AgCd$_2$AlTe$_4$ in I$\bar{4}$2m, no. 121 was studied in HSE, where its calculated least direct gap equals 1.83 eV and its calculated band gap with spin-orbit coupling equals 1.58 eV.